amorphous In-Ga oxide (In:Ga = 1:2), In atom (bonded to 6 O; 3.96 Å from the defect) at an O vacancy holding one H (charge +1; as H on metal; the missing O was bonded to 3 Ga; nearest metals Ga at 1.9 Å, Ga at 2.3 Å, Ga at 2.7 Å, Ga at 2.9 Å and Ga at 2.9 Å)
functional: HSE06 on r²SCAN geometries
remark: such values missed their lab check, which had only other elements; a learned potential made the glass
¹¹⁵In C_Q: 160 MHz

alpha-quartz SiO2 in P3221, Ga on Si's site next to P on Si's site, charge +1, spin 1/2, about C1 symmetry, nucleus: Si with 4 O at 1.59 to 1.69 Å, 1.69 Å from the atom with the most spin
functional: PBEsol on HSE06 geometries
remark: HSE06, which gave the structure, may spread the hole too far; the isotropic part lacks core polarization
A_iso(²⁹Si): 22.6 MHz
anisotropic ²⁹Si hyperfine constant b (A∥ = a + 2b): -0.37 MHz

θ-Al2O3 in C2/m, H interstitial defect adjacent to Al-site Mg (H_i–Mg_Al), charge -1, spin 1/2, on the Al site with 6 O at a mean 1.93 Å, about C1 symmetry, nucleus: Al with 4 O at 1.77 to 1.79 Å and 1 H at 1.99 Å, 1.99 Å from the atom with the most spin
functional: hybrid DFT (HSE06)
remark: this charge is never the stable one; the isotropic part lacks core polarization
aluminum-27 A-tensor principal value closest to zero: 11.0 MHz
principal ²⁷Al hyperfine coupling of second-largest magnitude: 11.1 MHz
²⁷Al principal hyperfine constant A_ii (largest in magnitude): 36.5 MHz

beta-Si3N4 in P63/m, Si-site Rh (RhSi), direction-averaged, defect charge +1, carrier-phonon scattering not included
functional: HSE06 (partly with r²SCAN force constants) + T-matrix and Boltzmann transport
remark: the same calculation in r2SCAN missed its lab check on dopants that give free carriers; the defect's scattering is probably a little low; may not be converged in the phonon mesh; this method makes the pure crystal's conductivity far too high; a defect's relative effect may be much too large
defect density threshold for 10% suppression of κ_ph at room temperature: 1.9e+18 cm^-3
defect density threshold for 50% suppression of κ_ph at room temperature: 3.1e+19 cm^-3

tetragonal Al3Nb in I4/mmm, neutral Al vacancy (VAl), Δμ_i ≤ 0 and vacancy E_f ≥ 0 as the only bounds on the rich limits, no limits from other compounds
functional: DFT (r2SCAN)
remark: not checked against measurements
Nb-rich formation energy: 1.78 eV
Al-rich formation energy: 2.42 eV

cubic HfC in Fm-3m, interstitial Re (Re_i) diffusion
functional: PBEsol on r²SCAN geometries
remark: not checked against measurements
E_m (3D): 0.49 eV
highest saddle-point energy along the Re diffusion path relative to bulk Re: 10.63 eV

zinc blende GaN co-doped with 4.17% Sr and 4.17% Ge on the cation sites, zero external stress, random alloy modelled by one Ga44Sr2Ge2N48 SQS
functional: DFT (LDA)
remark: not checked against measurements
energy difference from the wurtzite phase, E − E_wurtzite: 28.8 meV per formula unit

amorphous oxide with a metal composition of In:Ga:Zn = 10:1:1, O atom (bonded to 4 In at 2.15 to 2.24 Å), sample 5, generated by quenching, no defect introduced
functional: HSE06 on r²SCAN geometries
remark: such values missed their lab check; a learned potential made the glass
¹⁷O quadrupole coupling constant (C_Q): -1.26 MHz